Formula, Symmetry, Method, Volume [Å³ per atom]
Pt2Ag3, P63/mmc, r2SCAN+rVV10, 16.0